Simulation summary

- dissociation of BH2(OH)⁺ into BH2 and OH⁺ in the gas phase: ωB97M-V//ωB97X-D3(BJ) (remark: not checked against measurements) dissociation energy at 0 K 8.55 eV
- gas-phase dissociation ZrEt4⁺ (rearranged) → ZrEt3 + C2H5⁺: ωB97M-V//ωB97X-D3(BJ) (remark: not checked against measurements) dissociation energy at 0 K 3.80 eV
- the gas-phase dissociation MoO(OEt)⁺ → Mo(OEt)⁺ + O: ωB97M-V//ωB97X-D3(BJ) (remark: not checked against measurements) dissociation energy at 0 K 6.12 eV
- dissociation of Cr(CO)3⁺ into Cr(CO)2⁺ and CO in the gas phase: ωB97M-V//ωB97X-D3(BJ) (remark: not checked against measurements) dissociation energy at 0 K 0.73 eV
- the gas-phase dissociation RhF4⁺ → RhF3⁺ + F: ωB97M-V//ωB97X-D3(BJ) (remark: not checked against measurements; a ground state's spin is unsure) dissociation energy at 0 K 1.82 eV
- the gas-phase dissociation Sc(OMe)3⁺ → Sc(OMe)2 + OCH3⁺ (rearranged): ωB97M-V//ωB97X-D3(BJ) (remark: not checked against measurements) dissociation energy at 0 K 3.11 eV
- gas-phase dissociation Ru(EtCp)Me(CO)2⁺ → Ru(EtCp)(CO)2⁺ (rearranged) + CH3: ωB97M-V//ωB97X-D3(BJ) (remark: not checked against measurements) dissociation energy at 0 K 1.32 eV
- the gas-phase dissociation B(NH2)3⁺ → B(NH2)2⁺ + NH2: ωB97M-V//ωB97X-D3(BJ) (remark: not checked against measurements) dissociation energy at 0 K 2.09 eV